First-principles data

K₃Nb₂O₉Os in P6₃/mmc / DFT-HSE06 / calculated Eg 1.76 eV
MoO₇V₂ in P-1 / HSE06+D3 / calculated Eg 2.14 eV
CrPdSe₃ in P2/m / HSE06+D3 / calculated Eg 0.00 eV
Au₂Mn₂Te in P2₁/m / r2SCAN+rVV10 / calculated Eg 0.00 eV
CaRu2Se5 in Pmn21, no spin / DFT-r2SCAN / calculated Eg 0.71 eV
Li₃Nb₂O₆ in R32 / DFT-r2SCAN / calculated Eg 0.00 eV
K4GeO3(NH2)2 in P21/c / DFT-HSE06 / calculated Eg 4.03 eV
IrPtS₅Sn in P-1 / r2SCAN+rVV10 / calculated Eg 0.32 eV
Ba₂Ru₂Sb₄Zn in P4mm / DFT-r2SCAN / calculated Eg 0.00 eV
rock-salt CrN, spin-unpolarized / DFT-r2SCAN / calculated Eg 0.00 eV
AgS₂Sb in Fd-3m / DFT-HSE06 / calculated Eg 0.92 eV; vs observed: AgS2Sb (phase not stated): band gap = 1.72 eV
Hf₂HgO₆Sr in Cmcm / DFT-HSE06 / calculated Eg 3.57 eV